Simulation summary

At the r2SCAN ΔSCF level, interstitial O in wurtzite ZnO (P63mc) (charge 0, atom: Zn with 4 O at 1.93 to 1.97 Å, 1.9 Å from the defect) (remark: such values missed their lab check, which had only other elements) shows a core-level Zn 2p binding-energy shift (relative to the perfect crystal) of 0.04 eV, an initial-state part of the Zn 2p shift (relative to the perfect crystal) of 0.11 eV and a final-state (screening) part of the Zn 2p shift (relative to the perfect crystal) of -0.07 eV. At the HSE06 ΔSCF on r2SCAN geometries level, a Zn atom (neighbours O at 1.99, 2.01 and 2.01 Å; H at 1.65 Å; nearest metal Zn at 2.80 Å; 1.65 Å from the defect) at interstitial H (charge -1; as H on metal; nearest metals Zn at 1.7 Å, In at 2.0 Å, Ga at 2.4 Å, Zn at 3.0 Å and Ga at 3.1 Å) in amorphous InGaZnO4 quenched at 3 K/ps (remark: not checked against measurements; a learned potential made the glass; usually not the lowest form at this charge; without the cell's charged background, about 0.2 eV higher per unit of positive charge) shows a core-level Zn 2p binding-energy shift (relative to its element's mean in the defect-free film) of -0.24 eV. At the r2SCAN ΔSCF level, a metal with a share of the trapped electrons at an O vacancy (charge 0) in amorphous In-Ga-Zn-O (In:Ga:Zn = 1:1:2) (remark: not checked against measurements; a learned potential made the glass; some sites may ionize in a larger cell; most sites include a lasting rearrangement of the glass) shows a core-level Zn 2p binding-energy shift (relative to its element's mean in the defect-free film, mean over 5 sites where that is Zn) of -0.12 eV, a core-level Zn 2p binding-energy shift (relative to its element's mean in the defect-free film, lowest of 5 sites where that is Zn) of -0.42 eV, a core-level Zn 2p binding-energy shift (relative to its element's mean in the defect-free film, highest of 5 sites where that is Zn) of 0.28 eV and a scatter (1σ) of the core-level Zn 2p binding-energy shift (over 5 sites where that is Zn) of 0.32 eV. According to HSE06 ΔSCF on r2SCAN geometries, a Zn atom (neighbours O at 1.92, 1.97 and 2.00 Å; H at 1.75 Å; nearest metal In at 2.78 Å; 1.75 Å from the defect) at an O vacancy holding one H (charge +1; as H on metal; the missing O was bonded to 2 In and 2 Zn; nearest metals Zn at 2.0 Å, Zn at 2.1 Å, In at 2.1 Å, In at 2.4 Å and Zn at 3.4 Å) in non-crystalline In-Zn oxide of metal composition In:Zn = 1:2 (remark: not checked against measurements; a learned potential made the glass; without the cell's charged background, about 0.2 eV higher per unit of positive charge) has a core-level Zn 2p binding-energy shift (relative to its element's mean in the defect-free film) of 0.53 eV. At the HSE06 ΔSCF level, a Zn atom (bonded to 5 O at 2.03 to 2.21 Å; 6.7 Å into the amorphous InGaZnO4 from the interface) in a stack of amorphous InGaZnO4 with an amorphous SiO2 overlayer (model #2) (remark: atoms' shifts narrowly missed their lab check; one small model of the interface) shows a core-level Zn 2p binding-energy shift (relative to the mean line inside the amorphous InGaZnO4) of 0.07 eV. At the r2SCAN ΔSCF level, a Zn atom (neighbours O at 1.92, 1.94, 1.97 and 1.99 Å; nearest metal Ga at 3.16 Å; 2.46 Å from the defect) at interstitial H (charge +1; as a hydroxyl; nearest metals Zn at 2.5 Å, Zn at 2.7 Å, Ga at 2.8 Å, In at 2.8 Å and In at 2.9 Å) in amorphous In-Ga-Zn-O (In:Ga:Zn = 2:2:1) (remark: not checked against measurements; a learned potential made the glass; without the cell's charged background, about 0.2 eV higher per unit of positive charge) shows a core-level Zn 2p binding-energy shift (relative to its element's mean in the defect-free film) of -0.17 eV. According to r2SCAN ΔSCF, a metal with a share of the trapped electrons at an O vacancy holding one H (charge -1; with two electrons trapped on metals) in amorphous In-Ga-Zn-O (In:Ga:Zn = 4:2:3) (remark: not checked against measurements; a learned potential made the glass; without the cell's charged background, about 0.2 eV higher per unit of positive charge; most sites may ionize in a larger cell; most sites are probably less stable than at charge +1) has a core-level Zn 2p binding-energy shift (relative to its element's mean in the defect-free film, mean over 4 sites where that is Zn) of -0.12 eV, a core-level Zn 2p binding-energy shift (relative to its element's mean in the defect-free film, lowest of 4 sites where that is Zn) of -0.31 eV and a core-level Zn 2p binding-energy shift (relative to its element's mean in the defect-free film, highest of 4 sites where that is Zn) of 0.18 eV. According to r2SCAN ΔSCF, a Zn atom (neighbours O at 1.93, 2.01 and 2.03 Å; H at 1.67 Å; nearest metal Zn at 2.74 Å; 1.67 Å from the defect) at an O vacancy holding one H (charge +1; as H on metal; the missing O was bonded to 1 In, 1 Ga and 2 Zn; nearest metals Zn at 2.0 Å, Zn at 2.0 Å, Ga at 2.2 Å, In at 2.9 Å and Zn at 3.1 Å) in amorphous In-Ga-Zn-O (In:Ga:Zn = 2:1:2) (remark: not checked against measurements; a learned potential made the glass; includes a lasting rearrangement of the glass; without the cell's charged background, about 0.2 eV higher per unit of positive charge) has a core-level Zn 2p binding-energy shift (relative to its element's mean in the defect-free film) of 0.68 eV.